Simulation summary

HfZrSe2H4 in Pm | WC | mixing energy relative to HfSeH2 and ZrSeH2 in the R3m structure -0.383 meV/atom
HfZr3Se4H8 in R3m | WC | mixing energy relative to HfSeH2 and ZrSeH2 in the R3m structure -0.285 meV/atom